compound & system & method & remark & molecular adsorption energy (negative if bound) [eV] \\
\hline
dehydrated amorphous SiO2 with 1.4 free OH groups per nm² and strained, exposed Si atoms & bis(cyclopentadienyl)ruthenium adsorbed, supercell area of 1.45 nm² & ωB97M-V//r²SCAN+rVV10 & not checked against measurements; one patch of a glass that a learned potential made; the slab has a lower form & -0.85 \\
a-HfO2 (F coverage: 6.7 nm⁻²) & MoO2Cl2 adsorbed on a full inhibitor layer of butanethiol (bound by BuSH + F* → C4H9S* + HF; 4.2 per nm²), less one molecule per cell,, supercell area of 1.19 nm² & r²SCAN+rVV10 & not checked against measurements; one patch of a glass that a learned potential made; the slab has a lower form & -1.13 \\
clean W(110) & H2 adsorbed on a full inhibitor layer of 2,2,6,6-tetramethyl-3,5-heptanedione (enol) (bound by Hthd → C11H19O2* + ½ H2; 1.3 per nm²), supercell area of 1.48 nm² & RPBE//r²SCAN+rVV10 & r2SCAN+rVV10 missed its lab check on layers' densities and losses & 0.03 \\
clean Cu(111) & bis(ethylcyclopentadienyl)ruthenium adsorbed on a full inhibitor layer of imidazole (bound by imidazole → C3H3N2* + ½ H2; 6.1 per nm²), supercell area of 1.48 nm² & optB88-vdW//r²SCAN+rVV10 & not checked against measurements & -0.84 \\
clean Ru(0001) & tetrakis(dimethylamido)hafnium adsorbed on a full inhibitor layer of phenol (bound by phenol → C6H5O* + ½ H2; 2.5 per nm²), supercell area of 1.57 nm² & optB88-vdW//r²SCAN+rVV10 & not checked against measurements & -1.03 \\
clean (100) surface of TiN & (dimethylamino)dimethyl(3,3,3-trifluoropropyl)silane adsorbed, supercell area of 1.16 nm² & RPBE//r²SCAN+rVV10 & not checked against measurements & 0.89 \\